- alpha-quartz silica, substitutional P on the O site, overall spin moment 1 μB when the defect charge is +4, 0 μB when it is +3, metastable arrangement when it is +3: r²SCAN (remark: it has rearranged away from the named sites; one charge is never the lowest (negative U); a lower electronic state was found; an unsure charge correction; this method missed its lab check) (4+/3+) CTL above the VBM 2.44 eV, (4+/3+) CTL below the CBM 4.16 eV
- an adatom of K on free-standing monolayer h-BN: r2SCAN+rVV10 (remark: such values missed their lab check) (1+/0) CTL above the VBM 2.81 eV, (+1/0) charge transition level relative to the vacuum level -3.23 eV
- Al on Se's site in free-standing monolayer 2H-WSe2: dielectric-dependent range-separated hybrid r2SCAN (remark: such values missed their lab check) (1+/0) CTL above the VBM 0.22 eV, (1+/0) CTL below the CBM 2.35 eV, (+1/0) charge transition level relative to the vacuum level -5.54 eV, (0/1-) CTL above the VBM 1.43 eV, (0/1-) CTL below the CBM 1.15 eV, (0/-1) charge transition level relative to the vacuum level -4.34 eV
- alpha-alumina, substitutional Zn on the Al site, minimum-energy configuration at every charge state: HSE (remark: not checked against measurements) (1+/0) CTL above the VBM 0.57 eV, dε(+1/0)/dP, referenced to the VBM -1 meV/GPa, d(E_C − E_T)/dp, +1/0 level 52 meV/GPa
- beta-Ga2O3 in C2/m, C on O's site, in its lowest form at each charge: r²SCAN (remark: not checked against measurements) (4+/0) CTL above the VBM 1.34 eV, dε(+4/0)/dP, referenced to the VBM -6 meV/GPa, d(E_C − E_T)/dp, +4/0 level 51 meV/GPa
- IGZO in P2/m, no. 10, substitutional Si on the Ga site paired with interstitial O, cation-ordered structure, lowest-energy configuration for each charge state: DD-r2SCAN (remark: the pair may not be bound; not checked against measurements) (2+/1+) CTL above the VBM 0.82 eV, dε(+2/+1)/dP, referenced to the VBM -31 meV/GPa, d(E_C − E_T)/dp, +2/+1 level 54 meV/GPa
- rutile tin dioxide in P42/mnm, no. 136, substitutional As on the O site: r2SCAN with HSE06 band edges (remark: a lower state may be missing; the host's gap may be too narrow; this method missed its lab check) (1+/0) CTL above the VBM 2.63 eV, (1+/0) CTL below the CBM 0.22 eV
- Y on S's site in free-standing monolayer 2H-WS2: r2SCAN+rVV10 + spin-orbit coupling (remark: such values missed their lab check) (1+/0) CTL above the VBM 0.24 eV, (1+/0) CTL below the CBM 1.47 eV, (+1/0) charge transition level relative to the vacuum level -5.48 eV, (0/1-) CTL above the VBM 1.40 eV, (0/1-) CTL below the CBM 0.32 eV, (0/-1) charge transition level relative to the vacuum level -4.33 eV
- α-gallium nitride, substitutional Os on the Ga site, overall spin moment 1 μB when the defect charge is +2, 0 μB when it is +1: HSE (2+/1+) CTL above the VBM 1.02 eV, (2+/1+) CTL below the CBM 2.20 eV
- monoclinic hafnium oxide in P21/c, no. 14, substitutional Ir on the Hf site, overall spin moment 0 μB when the defect charge is -1, 1 μB when it is -2: HISS (remark: one charge is never the lowest (negative U); this method missed its lab check) (1-/2-) CTL above the VBM 5.43 eV, (1-/2-) CTL below the CBM 1.14 eV
- Hf_Mo-V_S defect pair in a free-standing 2H-MoS2 monolayer: HSE (remark: such values missed their lab check) (1+/0) CTL above the VBM -0.05 eV, (1+/0) CTL below the CBM 2.28 eV, (+1/0) charge transition level relative to the vacuum level -6.43 eV, (0/1-) CTL above the VBM 0.91 eV, (0/1-) CTL below the CBM 1.31 eV, (0/-1) charge transition level relative to the vacuum level -5.47 eV
- m-zirconia, substitutional W on the Zr site: DD-RSH-CAM (remark: spin-orbit coupling matters here, and is left out; less sure for a partly filled d or f shell) (2+/1+) CTL above the VBM 3.47 eV, (2+/1+) CTL below the CBM 2.82 eV, (1+/0) CTL above the VBM 4.03 eV, (1+/0) CTL below the CBM 2.26 eV, (0/1-) CTL above the VBM 5.90 eV, (0/1-) CTL below the CBM 0.39 eV
- cadmoselite (cadmium selenide), F in an interstitial position: DD-RSH-CAM (remark: a lower state may be missing; spin-orbit coupling matters here, and is left out; this method missed its lab check) (1+/1-) CTL above the VBM 0.54 eV, (1+/1-) CTL below the CBM 1.56 eV
- InAl7N8 in Cm, interstitial Mo, an ordered alloy: HSE (remark: a lower state may be missing; less sure for a partly filled d or f shell; the host's gap may be too narrow; this method missed its lab check) (1+/0) CTL above the VBM 3.98 eV, (1+/0) CTL below the CBM 0.57 eV
- O replacing one S atom in isolated 1L puckered GeS: r2SCAN+rVV10 (remark: an unsure charge correction; such values missed their lab check) (1-/2-) CTL above the VBM 2.31 eV, (1-/2-) CTL below the CBM -0.33 eV, (-1/-2) charge transition level relative to the vacuum level -3.03 eV
- zinc-blende Si0.5Ge0.5 in F-43m, no. 216, substitutional Ga on the Si site paired with H in an interstitial position, chemically ordered alloy, most stable configuration at every charge state: r²SCAN (remark: the pair may not be bound; one charge would lose its carrier to a band; not checked against measurements) (0/2-) CTL above the VBM 0.83 eV, dε(0/-2)/dP, referenced to the VBM -22 meV/GPa, d(E_C − E_T)/dp, 0/-2 level 4 meV/GPa
- zinc-blende ZnTe, Mo in an interstitial position: r2SCAN+rVV10 with HSE06 band edges (remark: a lower state may be missing; spin-orbit coupling matters here, and is left out; less sure for a partly filled d or f shell; a charge may not be stable; an unsure finite-size correction) (3+/2+) CTL above the VBM 0.17 eV, (3+/2+) CTL below the CBM 2.15 eV
- B-niobium pentoxide in C2/c, no. 15, substitutional W on the Nb site: HSE (remark: spin-orbit coupling matters here, and is left out; less sure for a partly filled d or f shell; a lower state may be missing; a charge may not be stable; the host's gap is unsure) (0/1-) CTL above the VBM 4.08 eV, (0/1-) CTL below the CBM 0.10 eV
- Ge_P in free-standing monolayer phosphorene: r2SCAN+rVV10 (remark: such values missed their lab check) (0/1-) CTL above the VBM 0.58 eV, (0/1-) CTL below the CBM 0.45 eV, (0/-1) charge transition level relative to the vacuum level -4.61 eV
- orthorhombic lead zirconate, substitutional H on the O site, 4g site, 2 × Zr + 1 × Pb at avg. 2.21 Å: r2SCAN with HSE06 band edges (remark: the host's gap is unsure; the carriers probably lie mostly on the host's atoms; this method missed its lab check) (1+/1-) CTL above the VBM 3.33 eV, (1+/1-) CTL below the CBM 0.52 eV
- β-silicon nitride, substitutional Ti on the Si site: DD-RSH-CAM (remark: less sure for a partly filled d or f shell; a charge may not be stable; the carriers may be the host's own; this method missed its lab check) (2-/3-) CTL above the VBM 6.79 eV, (2-/3-) CTL below the CBM 0.09 eV
- N adatom defect in free-standing monolayer MoTe2 (2H phase): r2SCAN+rVV10 + spin-orbit coupling (remark: the same atoms are lower as another defect; such values missed their lab check) (0/1-) CTL above the VBM 0.84 eV, (0/1-) CTL below the CBM 0.19 eV, (0/-1) charge transition level relative to the vacuum level -4.10 eV
- rutile germanium dioxide in P42/mnm, no. 136, substitutional Ti on the Ge site, overall spin moment 0 μB when the defect charge is 0, 1 μB when it is -1: HISS (remark: this method missed its lab check) (0/1-) CTL above the VBM 3.84 eV, (0/1-) CTL below the CBM 1.20 eV
- carbon in Fd-3m, no. 227, substitutional Hf, overall spin moment 1 μB when the defect charge is +1, 0 μB when it is 0: r²SCAN (remark: this method missed its lab check) (1+/0) CTL above the VBM 0.14 eV, (1+/0) CTL below the CBM 4.22 eV